Simulation summary

Formula & System & Functional & Remark & Result \\
\hline
amorphous InGaZnO4 & O atom (neighbours Ga at 2.03 Å (which has 5 O), In at 2.04 Å (4 O), In at 2.22 Å (6 O); 2.34 Å from the defect) at an O vacancy (charge +2; the missing O was bonded to 2 In and 1 Ga; nearest metals In at 2.3 Å, In at 2.5 Å, Ga at 3.0 Å, In at 3.2 Å and Ga at 3.4 Å) & LAK on r2SCAN geometries & such values missed their lab check; a learned potential made the glass & quadrupole coupling C_Q of ¹⁷O 4.25 MHz; field-gradient asymmetry η 0.74 \\
In-Ga-Zn oxide (amorphous, 1:3:2 metal atomic ratio) & O atom (bonded to 2 Ga and 1 Zn; 3.84 Å from the defect) at interstitial H (charge -1; as H on metal; nearest metals In at 1.8 Å, Zn at 2.0 Å, In at 2.8 Å, Ga at 2.9 Å and Zn at 3.2 Å) & LAK on r2SCAN geometries & such values missed their lab check; a learned potential made the glass; usually not the lowest form at this charge & quadrupole coupling C_Q of ¹⁷O -2.59 MHz \\
amorphous indium-gallium oxide (1:1 In:Ga) & O atom (bonded to 1 In and 2 Ga; to 2 In and 2 Ga without the defect; 2.34 Å from the defect) at an O vacancy holding two H (charge +2; as one H on metal and a hydroxyl; the missing O was bonded to 1 In and 2 Ga; nearest metals Ga at 1.6 Å, In at 2.1 Å, Ga at 2.7 Å, Ga at 3.0 Å and In at 3.2 Å) & HSE06 on r2SCAN geometries & such values missed their lab check; a learned potential made the glass & quadrupole coupling C_Q of ¹⁷O 4.12 MHz \\
In-Ga-Zn oxide (amorphous, 3:1:2 metal atomic ratio) & O atom (bonded to 2 In and 2 Zn at 2.04 to 2.19 Å), quenched, defect-free, sample ID 6 & HSE06 on r2SCAN geometries & such values missed their lab check; a learned potential made the glass & quadrupole coupling C_Q of ¹⁷O -4.15 MHz \\
amorphous indium-zinc oxide (1:3 In:Zn) & O atom (bonded to 1 In and 4 Zn; 2.58 Å from the defect) at an O vacancy holding one H (charge -1; as H on metal; the missing O was bonded to 2 In and 2 Zn; nearest metals Zn at 1.8 Å, In at 2.0 Å, In at 2.3 Å, Zn at 2.4 Å and Zn at 3.3 Å) & HSE06 on r2SCAN geometries & such values missed their lab check; a learned potential made the glass; it may ionize in a larger cell; metals trap two of the electrons, and in HSE06 such forms are almost never as stable as charge +1 & quadrupole coupling C_Q of ¹⁷O -1.90 MHz \\